Simulation summary

CaSe in P63/mmc by MS1 -> volume 32.9 A^3/atom
rhombohedral SnAu2Sb in No. 166 by PBEsol -> elastic modulus C13 85.88 GPa, elastic modulus C33 96.45 GPa, elastic modulus C44 40.64 GPa, Poisson's ratio (Voigt–Reuss–Hill average) 0.413, polycrystalline longitudinal sound velocity 3.110 km/s, S-wave velocity of the polycrystalline material 1.195 km/s
rhombohedral AcFBrI in No. 160 by LDA (VWN) (remark: doubtful) -> orientationally averaged effective hole mass (harmonic average) 0.900 mₑ
cubic IrLaGe in No. 198, (001)-oriented surface, film thickness 12.9 Å by HSE06 -> WF 3.46 eV
Rh2Cr, thin film exposing the (001) face, ~11 Å thick by TM -> WF 4.95 eV
orthorhombic ordered Rb0.5Cs0.5Au2As in No. 22 by rMGGAC -> median optical excitation energy 2.813 eV
Na2LaYSe4 in P2/m by PBEsol -> calculated widest DOS gap near the Fermi level E_F 1.891 eV, calculated energy of the lowest unoccupied state relative to the highest occupied state 1.891 eV
trigonal ordered In0.75Ga0.25P0.25As0.75 in No. 156 by HISS -> calculated E_gap 0.83 eV
orthorhombic Zr2ScMg in No. 25, (110)-oriented surface, film thickness 5.1 Å by LDA -> WF 3.90 eV
tetragonal Zn12Ag3Ti in No. 123, In_Ag center (site 1 of 2), substitution level 1/6 by r2SCAN+SOC (remark: doubtful: it includes the strain energy of another functional's geometry) -> ΔE_sub 0.87 eV
tetragonal Mo2TaC2 in No. 127 by r2SCAN -> volumetric mass density 11.57 g/cc, average nearest-neighbor distance ⟨d_NN⟩ 2.270 Å, lattice parameter a 6.156 Å, lattice parameter c 3.006 Å, mean nearest-neighbor distance d_NN(C) 2.258 Å
orthorhombic Fe5As in No. 65 by r2SCAN (remark: doubtful: it relaxed to a cell whose proportions differ from the given one's by over 8%) -> formation energy from the elements -0.01 eV/atom
monoclinic CoPb2TeO6 in No. 12, V_O (q = 0) center (site 2 of 2), 30-atom cell, chemical potentials of the pure elements by PBEsol -> formation energy E_f 1.99 eV
monoclinic Al2In2N3Sb in No. 6 by LDA -> DOS within ~0.4 eV of E_F 0.148 states/eV per atom
monoclinic Zn3Cd3TeS3Se2 in No. 8 by HSE06 -> volumetric mass density 5.029 g/cc, average nearest-neighbor distance ⟨d_NN⟩ 2.452 Å, lattice parameter a 18.07 Å, cell length b 4.145 Å, lattice parameter c 8.293 Å, conventional-cell β 103.4 °
monoclinic Rh9Sc2La in No. 12, (100)-oriented surface, film thickness 8.4 Å by PBEsol -> surface energy per unit area 2.03 J m⁻²
tetragonal Ag8Mn in No. 139 by r2SCAN (remark: doubtful: it includes the strain energy of another functional's geometry) -> formation energy from the elements 0.03 eV/atom
orthorhombic ordered IrAl0.5Ga0.5O4 in No. 44 by PBEsol -> formation energy from the elements -1.53 eV/atom
orthorhombic PtRu2W in No. 63 by MACE-MPA-0 (machine-learned potential) -> volume 14.7 A^3/atom
trigonal Ti2Ge in No. 157, Al_Ge center (site 1 of 2), substitution level 1/9 by PET-OMat-S (machine-learned potential) -> ΔE_sub 1.46 eV
KScRu2O6 in Imm2, (100) surface, 8.4 Å film by HSEsol -> largest local spin magnetic moment μ_spin 1.197 μ_B
La2PbI2 in P-3m1, sheet, 1 layer by HISS+SOC -> E_vac − E_CBM 4.00 eV
GeSiO4 in I-4, Sn substituting for Ge, 1 in 5 by SevenNet-0 (machine-learned potential) -> ΔE_sub 0.92 eV
tetragonal CoFe7 in No. 123 by PBEsol+SOC -> DOS within ~0.4 eV of E_F 0.866 states/eV per atom, largest local spin magnetic moment μ_spin 2.358 μ_B, maximum absolute m_orb over all atomic sites 0.073 μ_B